DFT results

| crystal | symmetry | theory | mismatch between the filled Ni d states and palladium's [eV] |
|---|---|---|---|
| HfNi₂Si₂ | I4/mmm | r2SCAN meta-GGA | 0.27 |